gas-phase reaction Cu(dmap)2 → CuH(dmap) + CH3N(CH3)CH2C(CH3)O, dmap: 1-dimethylamino-2-propoxide / ωB97M-V//PBE0-D3(BJ) (remark: this method missed its lab check on main-group barriers; the saddle lies below the separated products) / one-step enthalpy of activation, 298 K 152.2 kJ/mol
amorphous Ga-Zn-O with Ga:Zn = 1:1, O atom (bonded to 1 Ga and 3 Zn; 2.87 Å from the defect) at an O vacancy holding one H (charge -1; as H on metal; the missing O was bonded to 2 Ga and 1 Zn; nearest metals Ga at 1.9 Å, Zn at 1.9 Å, Ga at 2.4 Å, Zn at 3.2 Å and Ga at 3.3 Å) / DFT (r2SCAN) (remark: not checked against measurements; a learned potential made the glass; metals trap two of the electrons, and in HSE06 such forms are almost never as stable as charge +1; without the cell's charged background, about 0.2 eV higher per unit of positive charge; with the core hole its sign may differ) / initial-state contribution to the O 1s binding energy shift from the average over O atoms in the defect-free film 0.07 eV / O 1s binding energy shift without final-state effects, relative to the same atom in the absence of the defect 0.01 eV
gas-phase reaction C6H5NH2 + cyclo[OSiH2OSiH2] → C6H5NHSiH2OSiH2OH, second reactant: a molecular model of a siloxane ring of two Si; surface modeled: silica / PBE0-D3(BJ)//ωB97X-D3(BJ) (remark: not checked against measurements) / enthalpy of activation at 298 K (singlet pathway, from separated reactants) 37.0 kJ/mol
gaseous GeF2(OH)2, name: difluorodihydroxygermane / ωB97X-D3(BJ) / zero-point energy E_ZP 0.887 eV / smallest harmonic wavenumber 139 cm^-1 / harmonic wavenumber of the highest-frequency mode 3892 cm^-1
p(2×2)-O/Ir(111) (0.25 ML, fcc hollow), C atom (bonded to 3 C and Pt) of intact adsorbed Pt(MeCp)Me3, areal coverage of 0.98 per square nanometer / RPBE ΔSCF on r2SCAN+rVV10 geometries (remark: its lab check passed, but had no case like this) / binding energy E_b of the carbon 1s level with respect to the Fermi energy after calibration to one experimental line 284.74 eV
underdense amorphous InGaZnO4 of density 5.24 g/cm³, O atom (of those within 4 Å) whose 1s level changes most at interstitial H (charge -1) / r2SCAN ΔSCF (remark: not checked against measurements; a learned potential made the glass; without the cell's charged background, about 0.2 eV higher per unit of positive charge; some sites aren't minima in HSE06; some sites include a lasting rearrangement of the glass; most sites probably have a lower form) / mean shift in O 1s core-electron binding energy (ΔCEBE) across the 4 sites whose first coordination shell is 1 In, 1 Ga and 1 Zn, measured from the O average in the defect-free film -0.43 eV / mean shift in O 1s core-electron binding energy (ΔCEBE) across the 3 sites whose first coordination shell is 1 In, 1 Ga and 2 Zn, measured from the O average in the defect-free film -0.29 eV
sapphire (aluminium oxide), carbon substituting for aluminum, charge 0, spin 1/2, about C3 symmetry, nucleus: Al with 6 O at 1.76 to 2.19 Å, 2.95 Å from the atom with the most spin, mean of 3 alike / hybrid DFT (HSE06) (remark: the sign means little, as η is near 1) / ²⁷Al quadrupolar coupling constant -8.18 MHz / electric field gradient asymmetry parameter 0.95
beta-trisilicon tetranitride [P63/m], phosphorus substituting for nitrogen, charge -1, spin 1/2, on the N site with 3 Si at a mean 1.74 Å, about C1 symmetry, nucleus: Si with 3 N at 1.75 to 1.76 Å, 1 P at 2.18 Å and 1 Si at 2.45 Å, with the most spin / PBEsol on HSE06 geometries (remark: this charge is never the stable one; the isotropic part lacks core polarization) / isotropic ²⁹Si hyperfine parameter A_iso -251 MHz / axial component b of the ²⁹Si hyperfine tensor (A∥ = a + 2b) -31.3 MHz
amorphous In-Ga-O with In:Ga = 1:1, O atom (bonded to 2 In and 2 Ga; to 1 In and 2 Ga without the defect; 3.62 Å from the defect) at an O vacancy (charge +2; the missing O was bonded to 2 In and 1 Ga; nearest metals In at 2.1 Å, Ga at 2.5 Å, In at 2.6 Å, In at 3.2 Å and In at 3.3 Å) / LAK on r2SCAN geometries (remark: such values missed their lab check; a learned potential made the glass; includes a lasting rearrangement of the glass; the sign means little, as η is near 1) / electric quadrupole coupling constant C_Q of the O-17 nucleus -1.91 MHz
gas-phase reaction Al(CH3CH(CH3)O)(CH3)2 + Si(NH2)(OSiH3)3 → Al(NHSi(OSiH3)3)(CH3CH(CH3)O)(CH3) + CH4, second reactant: a molecular model of an amino group on oxide; surface modeled: silicon oxynitride / transition-state theory with Eckart tunneling on PBE0-D3(BJ)//ωB97X-D3(BJ) (remark: not checked against measurements; overstated, as the saddle lies below the reactants) / base-10 logarithm of the limiting high-pressure rate constant k_∞ in cm³ molecule⁻¹ s⁻¹ at 100 °C -17.6 / base-10 logarithm of the limiting high-pressure rate constant k_∞ in cm³ molecule⁻¹ s⁻¹ at 200 °C -17.8 / base-10 logarithm of the limiting high-pressure rate constant k_∞ in cm³ molecule⁻¹ s⁻¹ at 300 °C -17.9 / base-10 logarithm of the limiting high-pressure rate constant k_∞ in cm³ molecule⁻¹ s⁻¹ at 400 °C -17.9
polar orthorhombic (Pca2_1) ZrO2, Y on 6.25% of cation sites, Ce on 3.12% of cation sites, compensating O vacancies on 1.56% of O sites, zero stress, one Zr29Y2CeO63 special quasirandom structure (SQS) / DFT (r2SCAN) / ⟨ε^S⟩, static relative permittivity 26.8 / ε_a at fixed strain (static, long axis) 22.3 / static dielectric constant along b at fixed strain 28.0 / static relative permittivity ε_r along the polar c-axis at constant strain 30.0
an adlayer of CH3C on Al-terminated θ-CuAl2(001), 1.46 nm² cell / optB88-vdW//rev-vdW-DF2 (remark: not checked against measurements; the surface itself rearranges; lies above a mixture of thinner and denser layers in rev-vdW-DF2) / mean formation energy per adsorbate at 4.1 per nm², against CH4(g) and H2(g) 1.29 eV / mean formation energy per adsorbate at 6.2 per nm², against CH4(g) and H2(g) 1.44 eV
bare Pt(111), reaction aniline → C6H6N* + H* (by C-H scission), 1.07 nm² cell / RPBE//r2SCAN+rVV10 (remark: r2SCAN+rVV10 missed its lab check on barriers; its electronic state is in doubt) / activation barrier from the adsorbed state 1.60 eV / apparent activation energy relative to the separated reactants 1.41 eV
clean Ru(0001), reaction O2 → O* + O* (dissociative adsorption), surface supercell of 1.01 nm² / r2SCAN+rVV10 (remark: not checked against measurements) / precursor-state adsorption energy before reaction (negative = bound) -2.28 eV / reaction energy relative to the separated reactants -5.27 eV / reaction energy for the lowest-energy site found, from separated reactants to product -6.04 eV
cubic elemental tantalum [Im-3m], one-dimensional strain normal to (110), laterally clamped / DFT (r2SCAN) (remark: past the first instability in r2SCAN) / strain energy at 27% tensile strain 717.7 meV per atom / strain energy at 30% tensile strain 839.6 meV per atom / strain energy at 33% tensile strain 962.5 meV per atom / strain energy at 36% tensile strain 1085.0 meV per atom / strain energy at 39% tensile strain 1205.9 meV per atom
gas-phase ligand exchange Pt(MeCp)(CH3)3 + BCl3 → Pt(MeCp)(CH3)2Cl + BCl2CH3 / r2SCAN-D4//ωB97X-D3(BJ) (remark: not checked against measurements; part of the path wasn't followed, so the barrier may be higher) / enthalpy of activation at 298 K (singlet pathway, from separated reactants) 63.1 kJ/mol